First-principles data

Compound & Symmetry & Theory & Remark & Result \\
\hline
tetragonal Ba4As2O(001)/tetragonal WO3(001) heterojunction & - & r²SCAN+rVV10 with HSE06 band edges & - & VBO (Ba4As2O − WO3) 2.33 eV; CBO (Ba4As2O − WO3) 1.80 eV \\
P63/mmc K3Sb(0001) on Fm-3m K2Pt(111) & - & r²SCAN+rVV10 & - & work of separation (WoS) 0.393 J m-2; minimum interfacial distance 3.18 Å; interface dipole 0.584 eV \\
Na/GaP(110) contact & - & r2SCAN & - & interfacial energy per unit area (γ_int) -0.139 J m-2 \\
Mn2Fe3Al4 & I4/mmm & r2SCAN & - & formation energy -0.2 eV per atom \\
tetragonal YSi2(001) with a rutile RuO2(110) overlayer & - & r²SCAN+rVV10 & - & work of separation (WoS) 3.19 J m-2; minimum interfacial distance 1.73 Å; contact potential difference 0.958 eV \\
trigonal La2O3(0001) with a cubic Sc3InN(111) overlayer & - & r²SCAN+rVV10 & - & minimum interfacial distance 2.05 Å; interface dipole 2.77 eV \\
YMgIn2 & I-42m & r2SCAN & - & D_calc 5.68 g/cm3; decomposition energy ΔE_d (compound minus competing phases) 114 meV/atom; E_coh 3.06 eV per atom; electronic density of states at the Fermi level N(E_F) 0.70 per eV per atom \\
MgCl2/HfS2 heterobilayer & - & r²SCAN+rVV10 & - & binding energy E_b 10.7 meV Å⁻²; vdW gap width 3.36 Å; interface dipole -0.0837 eV \\
hexagonal InN(0001)A/trigonal MgCl2(0001) heterojunction & - & r²SCAN+rVV10 with HSE06 band edges & - & VBO (InN − MgCl2) 4.31 eV; CBO (InN − MgCl2) -2.00 eV \\
La2Ga6Al & P-3m1 & r2SCAN & - & net magnetization 0.0 μB/atom \\
tetragonal TeO2(100) with a cubic Nb3Pt(100) overlayer & - & r²SCAN+rVV10 & this method failed a lab check: work of separation & work of separation (WoS) 4.80 J m-2 \\
olivine-type BeAl2O4(100) with a body-centered tetragonal In(101) overlayer, coincidence cell 3 & - & r²SCAN+rVV10 & - & minimum interfacial distance 2.34 Å; interface dipole 0.553 eV \\
R-3 CaSnO3(01-12) on P-3m1 Pr2O2S(01-11) & - & r²SCAN+rVV10 with HSE06 band edges & 4f levels left out & VBO (CaSnO3 − Pr2O2S) -1.39 eV; CBO (CaSnO3 − Pr2O2S) -0.465 eV \\
1L InSe/NbC(100) & - & r²SCAN+rVV10 with HSE06 band edges & this method failed a lab check: a barrier's change between two contacts, against spectra & electron injection barrier -0.0138 eV; hole injection barrier 2.43 eV \\
tetragonal AgIn5Se8(001) with a fcc Pt(110) overlayer & - & r²SCAN+rVV10 & this method failed a lab check: work of separation & work of separation (WoS) 1.81 J m-2 \\
cubic CsCl(110) with a L12 ThRh3(110) overlayer & - & r²SCAN+rVV10 & - & minimum interfacial distance 2.97 Å; interface dipole 1.16 eV \\